Computed values

We ran HSE06 on r2SCAN geometries on an H atom (neighbours In at 1.75 Å (which has 5 O), In at 2.08 Å (5 O); nearest O at 2.25 and 2.56 Å) at interstitial H (charge -1; as H on metal; nearest metals In at 1.8 Å, In at 2.1 Å, In at 2.8 Å, Ga at 3.1 Å and In at 3.2 Å) in amorphous InGaZnO_x (In/Ga/Zn molar ratio 2/1/1) (remark: such values missed their lab check, which had only other elements; a learned potential made the glass; usually not the lowest form at this charge) and found that its electric quadrupole coupling constant C_Q of the ²H nucleus is 0.065 MHz and its EFG asymmetry parameter η is 0.24. When an H atom (neighbours Ga at 1.55 Å (which has 3 O); nearest O at 2.79 and 2.81 Å) at an O vacancy holding one H (charge +1; as H on metal; the missing O was bonded to 3 Ga; nearest metals Ga at 1.9 Å, Ga at 2.1 Å, Ga at 2.4 Å, Ga at 3.4 Å and Ga at 3.6 Å) in amorphous InGaO_x (In/Ga = 1/5) is calculated with HSE06 on r2SCAN geometries (remark: such values missed their lab check, which had only other elements; a learned potential made the glass; includes a lasting rearrangement of the glass), the electric quadrupole coupling constant C_Q of the ²H nucleus is 0.084 MHz and the EFG asymmetry parameter η is 0.05. We ran LAK on r2SCAN geometries on an H atom (of a hydroxyl; nearest O at 1.001 and 1.65 Å; its O has Zn at 1.94 Å (which has 4 O), In at 2.07 Å (6 O)) at interstitial H (charge +1; as a hydroxyl; nearest metals Zn at 2.4 Å, Zn at 2.5 Å, In at 2.6 Å, In at 2.9 Å and Zn at 2.9 Å) in amorphous In-Zn oxide (In:Zn = 1:3) (remark: such values missed their lab check, which had only other elements; a learned potential made the glass; includes a lasting rearrangement of the glass) and found that its electric quadrupole coupling constant C_Q of the ²H nucleus is 0.186 MHz and its EFG asymmetry parameter η is 0.08. When an H atom (neighbours Ga at 1.63 Å (which has 3 O), Zn at 1.80 Å (3 O); nearest O at 2.83 and 2.89 Å) at an O vacancy holding two H (charge +2; as one H on metal and a hydroxyl; the missing O was bonded to 1 In, 1 Ga and 2 Zn; nearest metals Ga at 1.9 Å, Zn at 2.0 Å, In at 2.6 Å, Ga at 3.3 Å and Zn at 3.5 Å) in amorphous InGaZnO_x (In/Ga/Zn molar ratio 1/1/4) is calculated with DFT (r2SCAN) (remark: such values missed their lab check, which had only other elements; a learned potential made the glass; the structure isn't a minimum in HSE06), the electric quadrupole coupling constant C_Q of the ²H nucleus is 0.062 MHz and the EFG asymmetry parameter η is 0.45.